Computed values

## elementary step CH2CHCH* + O* → CH2CHC* + OH* on Ru(0001)
r²SCAN+rVV10//rev-vdW-DF2 results
remark: not checked against measurements
reaction energy (each species adsorbed separately): 0.41 eV

## amorphous Si3N4 with 4.3 F and 4.3 NH per nm², reaction RuO4 → RuO3* + O* (with further changes of bonds, opening one of the surface's Si-N bonds), 1.16 nm² cell
HSE06-D3(BJ)//r²SCAN+rVV10 results
remark: not checked against measurements; its edge-sharing tetrahedra may be unusually reactive; one patch of a glass that a learned potential made; the slab has a lower form
reaction energy (from the separated reactants to the adsorbed products): -2.26 eV

## reaction C6H6* → cyclo[CCHCHCHCHCH]* + H* on Si-terminated C49-TiSi2(021) (axes a < c < b)
RPBE//rev-vdW-DF2 results
remark: not checked against measurements
reaction energy (each species adsorbed separately): -0.01 eV

## the reaction TaBr2* + H* → TaBr* + HBr* on Si-terminated TaSi2(10-12)
optB88-vdW//rev-vdW-DF2 results
remark: this method puts whole depositions too far uphill
reaction energy (each species adsorbed separately): 1.43 eV